Computed values

crystal	space group	case	experimental value	theory	remark	surface formation energy [J/m²]
FeB-type YNi	-	(010)-oriented surface, t_film = 8.1 Å	-	CHGNet 0.3.0 (machine-learned potential)	-	0.87
B4 zinc(II) oxide	-	(101̄0)-oriented surface, t_film = 11.4 Å	-	Tersoff (force field)	-	0.59
PdSn	Pnma	(010) surface, 8.0 Å film	-	PBE	-	0.98
fluorite-type PtSn₂	Fm3̄m	(111)-oriented surface, t_film = 11.2 Å	-	MACE-MPA-0 (machine-learned potential)	-	0.53
PtNi5	Cmmm	(100) surface, 3.6 Å film	-	SevenNet-l3i5 (machine-learned potential)	-	1.78
argutite (germania)	-	(100)-oriented surface, t_film = 6.6 Å	-	PBE+D3(BJ)	doubtful: it includes the strain energy of another functional's geometry	1.15
fcc calcium	-	(110)-oriented surface, t_film = 13.5 Å	-	PET-OMAD-S (machine-learned potential)	-	0.50
chalcopyrite copper aluminum sulfide	I4̄2d	(110)-oriented surface, t_film = 9.4 Å	-	PBEsol	doubtful: it includes the strain energy of another functional's geometry	0.59
orthorhombic BaSrBi	Imm2	(100)-oriented surface, t_film = 10.3 Å	-	PBE+D3	doubtful: it includes the strain energy of another functional's geometry	0.48
orthorhombic LuRuB₄	Pbam	(010)-oriented surface, t_film = 17.1 Å	-	r²SCAN	-	3.09
HfTi2N3	I4/mmm	(110) surface, 8.7 Å film	-	PBEsol	-	1.57
hcp magnesium metal	P6₃/mmc	(0001)-oriented surface, t_film = 15.5 Å	Mg (P63/mmc): mean surface energy 0.79 J/m²	PET-MAD-S 1.6 (machine-learned potential)	-	0.64
orthorhombic niobium(V) oxide	Pmmn	(010)-oriented surface, t_film = 19.3 Å	-	r²SCAN+rVV10	-	0.95
trigonal LiAg₂	P3̄m1	(0001)-oriented surface, t_film = 13.7 Å	-	r²SCAN	doubtful: it includes the strain energy of another functional's geometry	0.75
monoclinic Cd₄SSe₃	Cm	(010)-oriented surface, t_film = 10.6 Å	-	PET-OMAD-S (machine-learned potential)	-	0.31
cubic iron	Fm3̄m	(001)-oriented surface, t_film = 18.7 Å	Fe (Im-3m): mean surface energy 2.1 J/m² (generally measured just below the melting point)	PET-OMat-S (machine-learned potential)	-	2.59
monoclinic Ta₅Nb	P2/m	(100)-oriented surface, t_film = 8.5 Å	-	PBEsol	-	2.92
trigonal tellurium	P3₁21	(0001)-oriented surface, t_film = 9.9 Å	-	PBEsol	-	0.49
chalcopyrite ZnSiP2	I-42d	(110) surface, 9.6 Å film	-	PBE	-	0.82
MgCd2Zn2Te5	R3m	(11-20) surface, 6.7 Å film	-	LDA	doubtful: it includes the strain energy of another functional's geometry	0.44
tetragonal Al₃NAs₂	I4̄m2	(100)-oriented surface, t_film = 9.4 Å	-	LDA	doubtful: it includes the strain energy of another functional's geometry	0.77
rhombohedral Ba₂OS	R3̄m	(112̄0)-oriented surface, t_film = 6.2 Å	-	optB86b-vdW	doubtful: it includes the strain energy of another functional's geometry	0.80
CoNiSe4	P2/m	(110) surface, 8.7 Å film	-	PBEsol	-	0.52
bcc molybdenum	-	(110)-oriented surface, t_film = 11.1 Å	Mo (bcc, Im-3m): mean surface energy 2.2 J/m²	PET-OMAD-S (machine-learned potential)	-	3.00
Ga3PAs2	Imm2	(010) surface, 17.8 Å film	-	rVV10	doubtful: it includes the strain energy of another functional's geometry	0.74
anti-NiAs-type niobium mononitride	-	(101̄0)-oriented surface, t_film = 7.7 Å	-	PBEsol	-	2.52
pyrite-type palladium diselenide	-	(001)-oriented surface, t_film = 9.2 Å	-	LDA	-	0.46
orthorhombic disilicon dinitride oxide	Cmc2₁	(110)-oriented surface, t_film = 9.4 Å	-	r²SCAN+rVV10	-	2.17
monoclinic Ba₂LaSbO₆	C2/m	(010)-oriented surface, t_film = 12.1 Å	-	MACE-MPA-0 (machine-learned potential)	-	1.21
face-centered cubic aluminum	-	(110)-oriented surface, t_film = 9.9 Å	Al (fcc, Fm-3m): mean surface energy 1.169 J/m² (polycrystal, ultrasonic measurement)	LDA	doubtful: it includes the strain energy of another functional's geometry	1.19
orthorhombic Ni₂GeSi	Pmn2₁	(100)-oriented surface, t_film = 10.2 Å	-	PBE	-	1.57
HfCoSi	F-43m	(110) surface, 4.1 Å film	-	PET-OMat-S (machine-learned potential)	-	1.64